compound & space group & method & formation energy [eV/atom] \\
\hline
Mg3ZnS4 & Pmn21 & r²SCAN & -1.5 \\
MoO$_7$SZn$_2$ & P2$_1$ & HSE & -1.6 \\